Calculated properties

formula & system & functional & remark & isotropic component of the germanium-73 hyperfine tensor [MHz] & anisotropic ⁷³Ge hyperfine coupling constant b (A∥ = a + 2b) [MHz] \\
\hline
alpha-quartz GeO₂ & complex of an aluminum substitutional on germanium and a nitrogen substitutional on oxygen, charge +1, spin 1/2, about C1 symmetry, nucleus: Ge with 4 O at 1.72 to 1.88 Å, 2.92 Å from the atom with the most spin & DFT-HSE06 & the isotropic part lacks core polarization & 4.80 & -0.25 \\